Calculated properties

Calculations on ClIRb2 (space group Amm2, #38) with PET-OMAD-S (machine-learned potential) yield a polycrystalline shear modulus in the Voigt-Reuss-Hill approximation of 5.62 GPa, an isotropic Young's modulus in the Voigt–Reuss–Hill (VRH) scheme of 14.59 GPa, a maximum zone-centre vibrational frequency of the computational cell of 111.2 cm^-1, a mixing energy relative to RbI and RbCl in the P63/mmc structure of 20.15 meV atom⁻¹, a Voigt-Reuss-Hill Poisson ratio ν_VRH of 0.298 and a longitudinal wave velocity of the polycrystalline aggregate of 2.417 km s⁻¹.
With PET-OMAD-S (machine-learned potential), we obtain for Al3As5In2 (space group I-4m2, #119) a polycrystalline shear modulus in the Voigt-Reuss-Hill approximation of 29.60 GPa, an isotropic Young's modulus in the Voigt–Reuss–Hill (VRH) scheme of 76.54 GPa, a C11 of 109.7 GPa, a C12 of 27.54 GPa, a C13 of 48.38 GPa and a C33 of 86.72 GPa.
Calculations on Al2MoPt (space group P4/mmm, #123) with SevenNet-l3i5 (machine-learned potential) yield a polycrystalline shear modulus in the Voigt-Reuss-Hill approximation of 49.97 GPa, an isotropic Young's modulus in the Voigt–Reuss–Hill (VRH) scheme of 137.6 GPa, a C11 of 234.6 GPa, a C12 of 170.0 GPa, a C13 of 167.1 GPa and a C33 of 211.0 GPa.
With GGA-PBEsol, we obtain for CuAlO2 (space group C2/m) a polycrystalline shear modulus in the Voigt-Reuss-Hill approximation of 82.44 GPa, an isotropic Young's modulus in the Voigt–Reuss–Hill (VRH) scheme of 214.9 GPa, a C11 of 301.7 GPa, a C12 of 77.13 GPa, a C13 of 94.57 GPa and a C33 of 581.0 GPa.
With GGA-PBEsol, we obtain for Ga2InN5Sc2 (space group Immm, #71) a polycrystalline shear modulus in the Voigt-Reuss-Hill approximation of 124.2 GPa, an isotropic Young's modulus in the Voigt–Reuss–Hill (VRH) scheme of 309.8 GPa, a maximum zone-centre vibrational frequency of the computational cell of 655.3 cm^-1, a Voigt-Reuss-Hill Poisson ratio ν_VRH of 0.247, a longitudinal wave velocity of the polycrystalline aggregate of 7.638 km s⁻¹ and a polycrystalline shear wave velocity of 4.424 km s⁻¹.
With GGA-PBEsol, we obtain for BrCl2Cs2Cu2I (space group Amm2, #38) a polycrystalline shear modulus in the Voigt-Reuss-Hill approximation of 8.59 GPa, an isotropic Young's modulus in the Voigt–Reuss–Hill (VRH) scheme of 22.61 GPa, a maximum zone-centre vibrational frequency of the computational cell of 253.0 cm^-1, a mixing energy relative to CsCuClBr and CsCuClI in the Cmcm structure of 4.912 meV atom⁻¹, a Voigt-Reuss-Hill Poisson ratio ν_VRH of 0.316 and a longitudinal wave velocity of the polycrystalline aggregate of 2.643 km s⁻¹.
With MACE-MPA-0 (machine-learned potential), we obtain for MnNi2Pt9 (space group P-3m1, #164) a polycrystalline shear modulus in the Voigt-Reuss-Hill approximation of 78.69 GPa, an isotropic Young's modulus in the Voigt–Reuss–Hill (VRH) scheme of 212.5 GPa, a maximum zone-centre vibrational frequency of the computational cell of 194.1 cm^-1, a mixing energy relative to MnPt3 and NiPt3 in the Pm-3m structure of 5.713 meV atom⁻¹, a Voigt-Reuss-Hill Poisson ratio ν_VRH of 0.350 and a longitudinal wave velocity of the polycrystalline aggregate of 4.354 km s⁻¹.
Calculations on BiTe2Ti (space group P-6m2, #187) with PET-OMat-S (machine-learned potential) yield a polycrystalline shear modulus in the Voigt-Reuss-Hill approximation of 23.60 GPa, an isotropic Young's modulus in the Voigt–Reuss–Hill (VRH) scheme of 60.44 GPa, a C11 of 64.58 GPa, a C12 of 28.37 GPa, a C13 of 21.82 GPa and a C33 of 166.5 GPa.
Calculations on TiRuV2N4 (space group P3m1) with PET-OMat-S (machine-learned potential) yield a polycrystalline shear modulus in the Voigt-Reuss-Hill approximation of 47.46 GPa, an isotropic Young's modulus in the Voigt–Reuss–Hill (VRH) scheme of 133.5 GPa, a C11 of 308.2 GPa, a C12 of 247.0 GPa, a C13 of 153.1 GPa and a C33 of 411.4 GPa.
With PET-OMat-S (machine-learned potential), we obtain for Cd3HgMg2Se6 (space group P3m1, #156) a polycrystalline shear modulus in the Voigt-Reuss-Hill approximation of 15.25 GPa, an isotropic Young's modulus in the Voigt–Reuss–Hill (VRH) scheme of 41.04 GPa, a C11 of 69.23 GPa, a C12 of 34.34 GPa, a C13 of 29.62 GPa and a C33 of 72.20 GPa.
Calculations on RbPN2 (space group Fd-3m) with GAM yield a polycrystalline shear modulus in the Voigt-Reuss-Hill approximation of 120.0 GPa, an isotropic Young's modulus in the Voigt–Reuss–Hill (VRH) scheme of 293.6 GPa, a C11 of 276.4 GPa, a C12 of 127.2 GPa and a C44 of 165.1 GPa.
With rVV10, we obtain for CaN2Cl2 (space group C2/m) a polycrystalline shear modulus in the Voigt-Reuss-Hill approximation of 5.63 GPa, an isotropic Young's modulus in the Voigt–Reuss–Hill (VRH) scheme of 14.39 GPa and a Voigt-Reuss-Hill Poisson ratio ν_VRH of 0.278.
With GGA-PBEsol, we obtain for Be4IrIn (space group F-43m) a polycrystalline shear modulus in the Voigt-Reuss-Hill approximation of 110.6 GPa, an isotropic Young's modulus in the Voigt–Reuss–Hill (VRH) scheme of 274.3 GPa, a C11 of 329.0 GPa, a C12 of 99.67 GPa, a C44 of 107.9 GPa and a Voigt-Reuss-Hill Poisson ratio ν_VRH of 0.240.
With GGA-PBEsol, we obtain for BrClO4Pb2Sb2 (space group Amm2, #38) a polycrystalline shear modulus in the Voigt-Reuss-Hill approximation of 26.17 GPa, an isotropic Young's modulus in the Voigt–Reuss–Hill (VRH) scheme of 67.65 GPa, a maximum zone-centre vibrational frequency of the computational cell of 548.9 cm^-1, a mixing energy relative to PbSbO2Br and PbSbO2Cl in the Cmcm structure of 2.480 meV atom⁻¹, a Voigt-Reuss-Hill Poisson ratio ν_VRH of 0.292 and a longitudinal wave velocity of the polycrystalline aggregate of 3.487 km s⁻¹.
Calculations on BeTe2Zn (space group Pmn21, #31) with PET-OMat-S+D3(BJ) (machine-learned potential) yield a polycrystalline shear modulus in the Voigt-Reuss-Hill approximation of 30.07 GPa, an isotropic Young's modulus in the Voigt–Reuss–Hill (VRH) scheme of 76.13 GPa, a relative energy E_rel (reference: P-4m2 structure) of -6.20 meV atom⁻¹, a Voigt-Reuss-Hill Poisson ratio ν_VRH of 0.266, a longitudinal wave velocity of the polycrystalline aggregate of 4.133 km s⁻¹ and a polycrystalline shear wave velocity of 2.334 km s⁻¹.
With GGA-PBEsol, we obtain for scandium vanadate (ScVO4) (space group Cmcm, #63) a polycrystalline shear modulus in the Voigt-Reuss-Hill approximation of 46.43 GPa, an isotropic Young's modulus in the Voigt–Reuss–Hill (VRH) scheme of 118.2 GPa, a relative energy E_rel (reference: I41/a structure) of -4.60 meV atom⁻¹, a Voigt-Reuss-Hill Poisson ratio ν_VRH of 0.273 and a longitudinal wave velocity of the polycrystalline aggregate of 6.598 km s⁻¹.
With SevenNet-l3i5 (machine-learned potential), we obtain for BaN3Tc (space group Cmcm, #63) a polycrystalline shear modulus in the Voigt-Reuss-Hill approximation of 24.04 GPa, an isotropic Young's modulus in the Voigt–Reuss–Hill (VRH) scheme of 63.69 GPa, a Voigt-Reuss-Hill Poisson ratio ν_VRH of 0.325, a longitudinal wave velocity of the polycrystalline aggregate of 4.124 km s⁻¹, a polycrystalline shear wave velocity of 2.102 km s⁻¹ and a θD from elastic constants of 273.1 K.
Calculations on HLaS (space group P63/mmc, #194) with PET-OMat-S (machine-learned potential) yield a polycrystalline shear modulus in the Voigt-Reuss-Hill approximation of 50.50 GPa, an isotropic Young's modulus in the Voigt–Reuss–Hill (VRH) scheme of 124.7 GPa, a C11 of 158.7 GPa, a C12 of 50.19 GPa, a C13 of 45.44 GPa and a C33 of 115.2 GPa.
Calculations on RuIrGa2 (space group P4/mmm) with PET-MAD-S 1.6 (machine-learned potential) yield a polycrystalline shear modulus in the Voigt-Reuss-Hill approximation of 92.22 GPa, an isotropic Young's modulus in the Voigt–Reuss–Hill (VRH) scheme of 239.3 GPa, a C11 of 314.2 GPa, a C12 of 142.0 GPa, a C13 of 130.7 GPa and a C33 of 334.5 GPa.
With PET-OMAD-S (machine-learned potential), we obtain for Ir2PdZn3 (space group Cmmm, #65) a polycrystalline shear modulus in the Voigt-Reuss-Hill approximation of 76.99 GPa, an isotropic Young's modulus in the Voigt–Reuss–Hill (VRH) scheme of 204.6 GPa, a Voigt-Reuss-Hill Poisson ratio ν_VRH of 0.329, a longitudinal wave velocity of the polycrystalline aggregate of 4.615 km s⁻¹, a polycrystalline shear wave velocity of 2.332 km s⁻¹ and a θD from elastic constants of 327.4 K.
Calculations on HfMgO5Si (space group Cc, #9) with GGA-PBEsol yield a polycrystalline shear modulus in the Voigt-Reuss-Hill approximation of 63.10 GPa, an isotropic Young's modulus in the Voigt–Reuss–Hill (VRH) scheme of 159.5 GPa, a Voigt-Reuss-Hill Poisson ratio ν_VRH of 0.264, a longitudinal wave velocity of the polycrystalline aggregate of 6.097 km s⁻¹ and a polycrystalline shear wave velocity of 3.452 km s⁻¹.
With SevenNet-0 (machine-learned potential), we obtain for MoTa5 (space group P-3m1, #164) a polycrystalline shear modulus in the Voigt-Reuss-Hill approximation of 18.77 GPa, an isotropic Young's modulus in the Voigt–Reuss–Hill (VRH) scheme of 54.64 GPa, a C11 of 231.7 GPa, a C12 of 195.6 GPa, a C13 of 190.0 GPa and a C33 of 223.7 GPa.
With SevenNet-0 (machine-learned potential), we obtain for BaCaF6Sr (space group Imm2, #44) a polycrystalline shear modulus in the Voigt-Reuss-Hill approximation of 24.50 GPa, an isotropic Young's modulus in the Voigt–Reuss–Hill (VRH) scheme of 64.83 GPa, a maximum zone-centre vibrational frequency of the computational cell of 331.1 cm^-1, a mixing energy relative to Ba2CaF6 and Sr2CaF6 in the Immm structure of 9.364 meV atom⁻¹, a Voigt-Reuss-Hill Poisson ratio ν_VRH of 0.323 and a longitudinal wave velocity of the polycrystalline aggregate of 4.780 km s⁻¹.
Calculations on Al4SbBi3 (space group P-43m) with AM05 yield a polycrystalline shear modulus in the Voigt-Reuss-Hill approximation of 24.98 GPa, an isotropic Young's modulus in the Voigt–Reuss–Hill (VRH) scheme of 63.05 GPa, a C11 of 67.40 GPa, a C12 of 32.52 GPa, a C44 of 31.79 GPa and a Voigt-Reuss-Hill Poisson ratio ν_VRH of 0.262.